Computed values

rhombohedral Mg2CdO3 [R3] was studied in r2SCAN, where its E_f equals -2.3 eV atom⁻¹.

orthorhombic Cd4Se3Te [Pmm2] was studied in r2SCAN, where its volume equals 30 Å³ per atom.

Ge incorporated on the Ga sublattice in trigonal GaIn3Se3S [P3m1] (site fraction 1/4) was studied in LDA (remark: doubtful: the moment doesn't fit the electron count, so bands are partly filled on this k-mesh), where its cell spin magnetic moment equals 0.761 Bohr magnetons and its maximum atom-resolved spin moment equals 0.098 Bohr magnetons.

a (11-20)-oriented trigonal NiCo2Fe3 surface [P-3m1] (thickness t = 4.0 Å) was studied in r2SCAN+rVV10, where its magnetic moment equals 2.2 μ_B/atom.

Within PBE+rVV10L, ReSTe [P63mc] is found to have an E_f of -0.1 eV atom⁻¹.

Within r2SCAN, a (0001)-oriented dhcp cobalt surface (thickness t = 4.0 Å) is found to have a magnetic moment of 1.8 μ_B/atom.

A neutral P self-interstitial in rhombohedral AlGa3P2As2 [R3m] (supercell of 32 atoms) was studied in MS2, where its maximum atom-resolved spin moment equals 0.206 Bohr magnetons.

Within PBE, a neutral As vacancy in tetragonal diiron arsenide [P4/nmm] (supercell of 24 atoms) is found to have a DOS near EF (about ±0.4 eV) of 0.938 states/eV per atom, a spin polarization ratio near the Fermi energy of -42.62 %, a cell spin magnetic moment of 29.52 Bohr magnetons and a maximum atom-resolved spin moment of 2.606 Bohr magnetons.

A sheet of monoclinic AgBP2S6 [C2] (2-layer stack) was studied in rVV10, where its cleavage energy Ecl equals 0.3 J/m^2.

monoclinic BPS2O2 [C2] was studied in LDA, where its electron band mass equals 0.57 m_e.

Within r2SCAN, a (100) film of CoIrGeSi (thickness ≈ 14 Å, indices referred to the ordered cell, Pd substituted for the outermost Ge) is found to have a magnetic moment of 0.3 μ_B/atom.

Within PBE, Bi incorporated on the Ge sublattice in zinc-blende SiGe (site fraction 1/16) (remark: doubtful) is found to have a cell spin magnetic moment of 0.322 Bohr magnetons and a maximum atom-resolved spin moment of 0.010 Bohr magnetons.

Within r2SCAN, a sheet of rhombohedral gallium(II) sulfide [R-3m] (2-layer stack) is found to have an EA of 3.7 eV.

NbSnSe2Te2 [P2/m] was studied in rev-vdW-DF2, where its volume equals 29 Å³ per atom.

Te incorporated on the P sublattice in murashkoite (iron monophosphide) (biaxial ε∥ = +4.5% on (001), doping level 1/16) was studied in r2SCAN+rVV10, where its DOS near EF (about ±0.4 eV) equals 0.216 states/eV per atom, its spin polarization ratio near the Fermi energy equals -3.08 %, its cell spin magnetic moment equals 0.645 Bohr magnetons and its maximum atom-resolved spin moment equals 1.349 Bohr magnetons.

orthorhombic Al2PAs [Pmn21] was studied in PBEsol, where its unit-cell parameter a equals 3.942 Å, its cell length b equals 7.891 Å, its length of lattice vector c equals 5.567 Å, its ρ_calc equals 3.066 g/cm³, its mean nearest-neighbour distance equals 2.390 Å and its mean bond length at the P site for 4-fold coordination equals 2.379 Å.

monoclinic GaAlSc2O6 [Cm] was studied in r2SCAN, where its mixing energy relative to ScAlO3 and ScGaO3 in the Cm structure equals -6.232 meV per atom.

A neutral Se vacancy (site 1 of 5) in trigonal Zn6SSe5 [P3m1] (supercell of 48 atoms) was studied in r2SCAN (remark: doubtful), where its calculated largest eigenvalue gap in the neighborhood of the Fermi level equals 1.570 eV.

Within MACE-MPA-0 (machine-learned potential), a neutral Se vacancy (site 1 of 6) in a sheet of Bi3SbSe6 (relative to the pure elements, supercell of 20 atoms) is found to have an energy of formation of 1.5 eV.

As substituting for Se (site 1 of 3) in Sn2Ge2SSe3 [Pm] (16.7% As) was studied in r2SCAN+rVV10, where its calculated largest eigenvalue gap in the neighborhood of the Fermi level equals 0.287 eV and its calculated energy separation between the highest filled and lowest empty states equals 0.000 eV.

a (11-20)-oriented hexagonal ZrHfN2 surface [P-6m2] (thickness t = 7.9 Å) was studied in PBEsol, where its surface energy σ equals 2.8 J/m^2.

scheelite-type silver perrhenate was studied in SCAN, where its calculated band gap equals 2.2 eV.

Al substituting for Ga in wurtzite GaAs [P63mc] (1 in 24) was studied in HSE06, where its calculated largest eigenvalue gap in the neighborhood of the Fermi level equals 1.079 eV and its calculated energy separation between the highest filled and lowest empty states equals 1.079 eV. When undoped GaAs (phase not stated) is measured, the band gap is 1.4 eV (cesiated surface).

Within PBEsol, a neutral N vacancy in trigonal Zr3CN2 [P-3m1] (supercell of 24 atoms) is found to have a DOS near EF (about ±0.4 eV) of 0.302 states/eV per atom.